Task: estimate the r2SCAN+SOC result for the (11-20) trigonal Ti3VC2Sb2 surface in P3m1, trigonal (4.8 Å film) (remark: doubtful: it includes the strain energy of another functional's geometry).
Answer: surface formation energy 1.76 J m-2

Q: What does LDA give for the (001) surface of KInS in Cmcm (15.0 Å film) (remark: doubtful: it includes the strain energy of another functional's geometry)?
A: The surface formation energy is 0.27 J m-2.

Task: estimate the r²SCAN result for the (010) orthorhombic UFeSi surface in Pnma, orthorhombic (3.8 Å film).
Answer: surface formation energy 1.51 J m-2

Task: estimate the GGA-PBEsol result for the (11-20) surface of ZnSn2Bi in R3m (4.4 Å film).
Answer: surface formation energy 0.39 J m-2